## nitrogen substituting for oxygen in amorphous InGaZnO<sub>4</sub> generated with a cooling rate of 270 K/ps, at an O site originally bonded to Zn at 2.00 Å, Zn at 2.00 Å, In at 2.09 Å, Ga at 2.26 Å, Fermi level at the conduction band minimum, against ½N2 and ½O2
HISS results
remark: a learned potential made the glass; not checked against measurements, and a related check on crystals missed; a single hole may be bound too weakly; one site in one model
E<sub>form</sub>, charge state 0: 4.30 eV

## Co(CH3N(CH3)CH2CHN(CH3)CH3)Cl adsorbed on Co(0001)
optB88-vdW//rev-vdW-DF2 results
remark: the same calculation in rev-vdW-DF2 missed its lab check
formation energy with Co(s), CH<sub>4</sub>(g), NH<sub>3</sub>(g), HCl(g) and H<sub>2</sub>(g) as reference species: 3.97 eV